Simulation summary

When a hole trapped by its own lattice distortion in bismuth indium sulfide Bi3In5S12 (C2/m) is calculated with r²SCAN, the level above valence band is 0.50 eV, the distortion energy is 0.50 eV and the hopping barrier is 0.00 eV.